When Mo2Mn5SiB2 (P4/mbm) is calculated with r²SCAN, the mean Bader basin volume (Mo) is 14.3 Å³, the mean Bader basin volume (Mn) is 10.3 Å³, the mean Bader basin volume (Si) is 14.4 Å³ and the mean Bader basin volume (B) is 9.1 Å³.
When Ti3Cr2Ga6 (Pmmn) is calculated with r²SCAN, the mean Bader basin volume (Ti) is 11.3 Å³, the mean Bader basin volume (Cr) is 13.1 Å³ and the mean Bader basin volume (Ga) is 18.2 Å³.
When YZnSi (I4_1md) is calculated with r²SCAN, the mean Bader basin volume (Y) is 16.2 Å³, the mean Bader basin volume (Zn) is 18.9 Å³ and the mean Bader basin volume (Si) is 23.7 Å³.
When Ag4Zn3In (Immm) is calculated with r²SCAN, the mean Bader basin volume (Ag) is 18.0 Å³, the mean Bader basin volume (Zn) is 14.3 Å³ and the mean Bader basin volume (In) is 19.7 Å³.
When Cr3O4 (I41/amd) is calculated with r2SCAN+U, the mean Bader basin volume (Cr) is 8.8 Å³ and the mean Bader basin volume (O) is 11.6 Å³.
We ran r²SCAN on ordered TiMnIrGe0.5Si0.5 (P-4m2) and found that its mean Bader basin volume (Ti) is 8.6 Å³, its mean Bader basin volume (Mn) is 11.6 Å³, its mean Bader basin volume (Ir) is 19.6 Å³, its mean Bader basin volume (Ge) is 13.0 Å³ and its mean Bader basin volume (Si) is 11.4 Å³.
When NdMoReO8 (P2_1/c) is calculated with r²SCAN, the mean Bader basin volume (Nd) is 16.4 Å³, the mean Bader basin volume (Mo) is 11.4 Å³, the mean Bader basin volume (Re) is 11.9 Å³ and the mean Bader basin volume (O) is 17.7 Å³.
We ran r²SCAN on CaLaPtGe2 (C2/m) and found that its mean Bader basin volume (Ca) is 14.8 Å³, its mean Bader basin volume (La) is 22.4 Å³, its mean Bader basin volume (Pt) is 27.7 Å³ and its mean Bader basin volume (Ge) is 26.8 Å³.
We ran r²SCAN on SrAg5In7 (Imm2) and found that its mean Bader basin volume (Sr) is 20.4 Å³, its mean Bader basin volume (Ag) is 20.7 Å³ and its mean Bader basin volume (In) is 23.6 Å³.
When AgAu3 (I4/mmm) is calculated with r²SCAN, the mean Bader basin volume (Ag) is 15.2 Å³ and the mean Bader basin volume (Au) is 18.2 Å³.
We ran r2SCAN+rVV10 on C12H15N7O2 (P21/m) and found that its mean Bader basin volume (C) is 7.6 Å³, its mean Bader basin volume (H) is 5.6 Å³, its mean Bader basin volume (O) is 17.1 Å³ and its mean Bader basin volume (N) is 14.0 Å³.
When VNi9Ge2 (P4/mmm) is calculated with r²SCAN, the mean Bader basin volume (V) is 9.0 Å³, the mean Bader basin volume (Ni) is 10.9 Å³ and the mean Bader basin volume (Ge) is 12.5 Å³.
We ran r2SCAN+U+rVV10 on hohmannite (Fe2O(SO4)2·8H2O) and found that its mean Bader basin volume (Fe) is 7.6 Å³, its mean Bader basin volume (H) is 1.8 Å³, its mean Bader basin volume (S) is 3.5 Å³ and its mean Bader basin volume (O) is 16.2 Å³.
We ran r²SCAN on Ca4MgAg (F-43m) and found that its mean Bader basin volume (Ca) is 21.5 Å³, its mean Bader basin volume (Mg) is 56.5 Å³ and its mean Bader basin volume (Ag) is 58.9 Å³.
When Sr2Pb2EuCu3O8 (P4/mmm) is calculated with r2SCAN+U, the mean Bader basin volume (Sr) is 16.4 Å³, the mean Bader basin volume (Pb) is 22.3 Å³, the mean Bader basin volume (Eu) is 14.1 Å³, the mean Bader basin volume (Cu) is 11.5 Å³ and the mean Bader basin volume (O) is 13.2 Å³.
We ran r²SCAN on Ca3Pd7Ga2 (R-3m) and found that its mean Bader basin volume (Ca) is 14.1 Å³, its mean Bader basin volume (Pd) is 21.6 Å³ and its mean Bader basin volume (Ga) is 13.8 Å³.